Computed values

When HfNb2CN2 (space group Imm2, #44) (uniaxial strain ∥ [010]: -2.4%) is calculated with DFT (PBEsol), the a is 3.142 Å, the b-axis lattice constant is 4.296 Å, the c-axis length is 9.648 Å, the density is 10.31 g/cm3, the mean NN distance is 2.151 Å and the shortest bond length from C to its first coordination sphere is 2.151 Å.